Simulation summary

## Ni2Be4Si (space group P63mc, #186)
r²SCAN results
field gradient Vzz (Si): 1.33 ×10²¹ V/m²
field gradient's asymmetry (Si): 0.00

## Fr2NiO2 (space group I4/mmm, #139)
r2SCAN+U+rVV10 results
field gradient Vzz (O): -0.37 ×10²¹ V/m²
field gradient's asymmetry (O): 0.01
quadrupole coupling size (O): 0.232 MHz
highest NQR line (O): 0.070 MHz

## KMo2SbO8 (space group P-1, #2)
r²SCAN results
field gradient Vzz (K): -1.57 ×10²¹ V/m²
field gradient's asymmetry (K): 0.41
quadrupole coupling size (K): 2.29 MHz
highest NQR line (K): 1.18 MHz
field gradient Vzz (Sb): -31.6 ×10²¹ V/m²
field gradient's asymmetry (Sb): 0.19

## CrMnRh2 (space group P4/mmm, #123)
r²SCAN results
field gradient Vzz (Cr): -0.71 ×10²¹ V/m²
field gradient's asymmetry (Cr): 0.00
quadrupole coupling size (Cr): 2.57 MHz
highest NQR line (Cr): 1.29 MHz
field gradient Vzz (Mn): -0.71 ×10²¹ V/m²
field gradient's asymmetry (Mn): 0.00

## H2TeO4 (space group P21/c)
r2SCAN+rVV10 results
field gradient Vzz (H): 3.59 ×10²¹ V/m²
field gradient's asymmetry (H): 0.11
quadrupole coupling size (H): 0.248 MHz
highest NQR line (H): 0.193 MHz
field gradient Vzz (Te): -10.9 ×10²¹ V/m²
field gradient's asymmetry (Te): 0.25

## Ca2SBr2 (space group R-3m, #166)
r2SCAN+rVV10 results
field gradient Vzz (Ca): 0.30 ×10²¹ V/m²
field gradient's asymmetry (Ca): 0.00
quadrupole coupling size (Ca): 0.296 MHz
highest NQR line (Ca): 0.064 MHz
field gradient Vzz (S): -0.94 ×10²¹ V/m²
field gradient's asymmetry (S): 0.00

## Ta6Ni16Si7 (space group Fm-3m)
r²SCAN results
field gradient Vzz (Ta): 12.5 ×10²¹ V/m²
field gradient's asymmetry (Ta): 0.00
quadrupole coupling size (Ta): 957 MHz
highest NQR line (Ta): 205 MHz

## CsNaHgSe (space group P4/nmm, #129)
r2SCAN+rVV10 results
field gradient Vzz (Cs): 12.1 ×10²¹ V/m²
field gradient's asymmetry (Cs): 0.00
quadrupole coupling size (Cs): 1.01 MHz
highest NQR line (Cs): 0.215 MHz
field gradient Vzz (Na): 0.16 ×10²¹ V/m²
field gradient's asymmetry (Na): 0.00